Within DFT-PBE, Zr3V2CN4 in R-3m is found to have a N(E) within ~0.2 eV of EF of 0.459 states/eV per atom.

HfTaTi2Si4 in Pmmm was studied in DFT-PBE, where its N(E) within ~0.2 eV of EF equals 0.557 states/eV per atom.